Calculated properties

PBEsol run on Ta₂NbVO₁₀ (Cm, monoclinic) finished: hole eff. mass (directional harmonic avg.) = 3.008 m_e